First-principles data

FeNdBa₂O₅ [P2₁/c, no. 14] by r2SCAN+U => formation energy -2.86 eV/atom
Co₂PO₄F [C2/m, no. 12] by r2SCAN+U+rVV10 => magnetic moment 0.00 μB per atom
pentlandite-type RuCo₈S₈ by DFT (r2SCAN) => magnetic moment 0.00 μB per atom
ScMnLi₃O₅ [C2/m, no. 12] by DFT (r2SCAN) => atomic volume 9.0 Å^3/atom
Lu₂CCl₂ [R3̄m, no. 166], start: r²SCAN by G0W0 from r2SCAN => min. Eg^dir (G0W0, r2SCAN start) 2.03 eV, direct QP gap minus fundamental QP gap (G_0W_0 from r2SCAN) 0.10 eV
BeFe₆As [Fm3̄m, no. 225] by DFT (r2SCAN) => formation energy -0.02 eV/atom
V3WMn8Al2Si2 [P4/mmm] by DFT (r2SCAN) => calculated bandgap energy 0.00 eV
MgLi₂S₂ [P4̄m2, no. 115] by hybrid DFT (HSE06) => formation energy -1.44 eV/atom
Au₃FeNa₄O₈ [C2/m, no. 12] by r2SCAN+U => largest atomic magnetic moment 2.70 μB, net magnetization 0.00 T, energy change from FM to the most stable non-FM ordering -26 meV per magnetic atom
VIr2 [Pnma] by DFT (r2SCAN) => atomic volume 13.8 Å^3/atom
GdPt2Ge2 [P4/nmm] by DFT (r2SCAN) => first-step N₂ uptake by mass 2.0 %
AuLuO₂ [R3̄m, no. 166] by r2SCAN+rVV10 => atomic volume 15.4 Å^3/atom